Simulation summary

## (20-3)-oriented Pt3Si4 surface (No. 12)
r2SCAN results
work function: 4.78 eV

## (10-1)-oriented ScTi5N6 surface (No. 12)
r2SCAN results
work function: 2.58 eV

## (111)-oriented TiZn2Ge surface (No. 123)
r2SCAN results
work function: 4.52 eV

## (001)-oriented MgNi2Si2 surface (No. 63), ISPIN = 1
r2SCAN results
work function: 3.08 eV

## Pt2ZnIn2 (P-3m1), (01-11) surface
r2SCAN results
work function: 4.39 eV

## (210)-oriented ordered W0.25Mo0.75 surface (No. 225)
LDA results
work function: 4.45 eV

## (130)-oriented Ti2NbSn surface (No. 63)
r2SCAN results
work function: 4.01 eV

## (10-10)-oriented Zr8Ga4CN3 surface (No. 164)
r2SCAN results
work function: 3.57 eV